DFT results

NiP2O7 (space group P21) by r2SCAN+SOC => r2SCAN-calculated gap including spin-orbit effects 0.91 eV
rhodium disulfide (space group Pnma) by r2SCAN+SOC => r2SCAN-calculated gap including spin-orbit effects 0.40 eV